First-principles data

Task: estimate the r2SCAN result for GdGa3 (P63/mmc).
Answer: ΔH_f -0.57 eV atom⁻¹